GB diffusion of W in the Σ5 (210)[001] symmetric tilt GB of fcc Ir by DFT (PBEsol) (remark: the same calculation in r2SCAN missed its lab check) => energy difference between substitutional W and the most stable state of W there 0.00 eV, energy of the W_Ir–v_Ir pair above the most favourable W configuration there 1.41 eV, E(W interstitial or interstitialcy) − E(most stable W state there) 1.92 eV